{"formula": "clean Si(100)-p(2×2) surface with asymmetric dimers", "case": "N atom (in C4H10N; bonded to 2 C, and to Si of the surface) of reacted Ta(NtBu)(NEt2)3 (split into C12H29N3Ta (on Si) and C4H10N (on Si)), coverage 0.42 per nm²", "xc": "HSE06 ΔSCF on r2SCAN+rVV10 geometries", "remark": "its lab check passed, but had no case like this; other products may be lower", "N 1s BE (vs. E_vac of the adsorbate-free surface, one-point calibration to experiment) [eV]": 402.68}
{"formula": "clean (10-10) surface of GaN", "case": "surface N atom (bonded to 3 Ga, and to Mg of the adsorbate; level with the adsorbate-free surface's top heavy atom) beside intact adsorbed MgCp2, coverage 1.01 per nm²", "xc": "r2SCAN ΔSCF on r2SCAN+rVV10 geometries", "remark": "its lab check passed, but had no case like this; partly dissociated, with a bond stretched by over 18%", "N 1s BE (vs. E_vac of the adsorbate-free surface, one-point calibration to experiment) [eV]": 401.33, "N 1s chemical shift referenced to the substrate's own N 1s line [eV]": -0.46, "initial-state contribution to the substrate-referenced nitrogen 1s binding-energy shift [eV]": -0.58, "N 1s core-level shift from the substrate line (final-state part only) [eV]": 0.12}
{"formula": "(1-102) face of alpha-phase Al2O3, hydroxylated to 4.1 terminally bound and 4.1 bridge-bonded OH per nm²", "case": "N atom (bonded to 2 H and C, and to Al of the surface; donating 2 H bonds to O) of intact adsorbed aniline, coverage 0.82 per nm²", "xc": "PBEsol ΔSCF on r2SCAN+rVV10 geometries", "N 1s BE (vs. E_vac of the adsorbate-free surface, one-point calibration to experiment) [eV]": 404.50}
{"formula": "hydroxylated m-HfO2(001) at a bridging OH coverage of 7.6 nm⁻²", "case": "N atom (bonded to 2 H and N, and to Hf of the surface) of intact adsorbed N2H4, coverage 0.95 per nm²", "xc": "HSE06 ΔSCF on r2SCAN+rVV10 geometries", "remark": "its lab check passed, but had no case like this", "N 1s BE (vs. E_vac of the adsorbate-free surface, one-point calibration to experiment) [eV]": 406.37}
{"formula": "bare TiN(100)", "case": "surface N atom (bonded to 5 Ti, and to Hf of the adsorbate; 0.2 Å above the adsorbate-free surface's top heavy atom) beside intact adsorbed Hf(NEtMe)4, coverage 0.56 per nm²", "xc": "r2SCAN ΔSCF on r2SCAN+rVV10 geometries", "remark": "its lab check passed, but had no case like this", "N 1s binding energy (referenced to the Fermi level, calibrated to one measured line) [eV]": 397.29, "N 1s chemical shift referenced to the substrate's own N 1s line [eV]": 0.08, "initial-state contribution to the substrate-referenced nitrogen 1s binding-energy shift [eV]": 0.09, "N 1s core-level shift from the substrate line (final-state part only) [eV]": -0.01}
{"formula": "amorphous InGaZnO4 with 6.9 OH groups/nm²", "case": "N atom (in C12H33N4Zr; bonded to H, 2 C and Zr) of reacted Zr(NEtMe)4 (turned into C12H33N4Zr (with H from the slab, on Ga and O)), coverage 0.43 per nm²", "xc": "PBEsol ΔSCF on r2SCAN+rVV10 geometries", "remark": "its lab check passed, but had no case like this; one small patch, and a learned potential made the glass; the surface is metastable, as it has a lower form; other products may be lower", "N 1s BE (vs. E_vac of the adsorbate-free surface, one-point calibration to experiment) [eV]": 404.36}
{"formula": "bare Ta(110)", "case": "N atom (bonded to H and 2 Si, and to Ta of the surface) of intact adsorbed SiMe3(NHSiMe3), coverage 0.81 per nm²", "xc": "r2SCAN ΔSCF on r2SCAN+rVV10 geometries", "remark": "its lab check passed, but had no case like this", "N 1s binding energy (referenced to the Fermi level, calibrated to one measured line) [eV]": 398.88}
{"formula": "adsorbate-free Cu (111) facet", "case": "N atom (bonded to H, C and Si) of intact adsorbed SiH2(NHtBu)2, coverage 0.67 per nm²", "xc": "PBEsol ΔSCF on r2SCAN+rVV10 geometries", "remark": "its lab check passed, but had no case like this", "N 1s binding energy (referenced to the Fermi level, calibrated to one measured line) [eV]": 398.34}
{"formula": "clean (110) surface of InP", "case": "N atom (bonded to 2 C and Si, and to In of the surface) of intact adsorbed SiMe2(NMe2)2, coverage 0.68 per nm²", "xc": "HSE06 ΔSCF on r2SCAN+rVV10 geometries", "remark": "its lab check passed, but had no case like this", "N 1s BE (vs. E_vac of the adsorbate-free surface, one-point calibration to experiment) [eV]": 404.10}
{"formula": "clean β-Ga2O3(010) surface", "case": "N atom (bonded to O of the surface) of reacted NF3 (split into NO (with O from the slab, with no bond to the surface) and 3 × F (on Ga)), coverage 0.73 per nm²", "xc": "r2SCAN ΔSCF on r2SCAN+rVV10 geometries", "remark": "its lab check passed, but had no case like this; the surface is metastable, as it has a lower form; other products may be lower; less sure, as electrons probably drifted into a level that the hole pulls down; functionals disagree widely", "N 1s BE (vs. E_vac of the adsorbate-free surface, one-point calibration to experiment) [eV]": 409.47}
{"formula": "In2O3(111) (bixbyite, clean surface)", "case": "N atom (bonded to 2 C and Hf, and to In of the surface; one of 2 alike) of intact adsorbed Hf(NMe2)4, coverage 0.56 per nm²", "xc": "PBEsol ΔSCF on r2SCAN+rVV10 geometries", "remark": "its lab check passed, but had no case like this", "N 1s BE (vs. E_vac of the adsorbate-free surface, one-point calibration to experiment) [eV]": 403.85}
{"formula": "hydroxylated m-ZrO2(-111) at a bridging OH coverage of 4.5 nm⁻²", "case": "N atom (bonded to 2 C and Zr; one of 2 alike) of intact adsorbed Zr(NEtMe)4, coverage 0.75 per nm²", "xc": "PBEsol ΔSCF on r2SCAN+rVV10 geometries", "remark": "its lab check passed, but had no case like this; a bond of the surface opens", "N 1s BE (vs. E_vac of the adsorbate-free surface, one-point calibration to experiment) [eV]": 402.34}